* hydroxylated monoclinic HfO2(-111), with 2.3 terminal OH and 2.3 bridging OH per nm², Cl atom (in Cl2OV; bonded to V) of the adsorbed product of the step O-H* + VOCl3 → O-VOCl2* + HCl, coverage 0.76 per nm²: r2SCAN+rVV10 (remark: the product may have lower forms) bonded Cl–V distance 2.19 Å, height h above the top non-H atom of the adsorbate-free slab 2.8 Å
* silanol-terminated SiO2 (α-cristobalite, (101) face) with 4.9 single ≡Si–OH sites per nm², Cl atom (in Cl2H2NV; bonded to V; one of 2 alike) of the adsorbed product of the step O-VCl3* + NH3 → O-VCl2(NH2)* + HCl (earlier: VCl4 binds at O-H and loses Cl as HCl), θ = 0.61 nm⁻²: r2SCAN+rVV10 (remark: the product may have lower forms) bonded Cl–V distance 2.16 Å, height h above the top non-H atom of the adsorbate-free slab 2.5 Å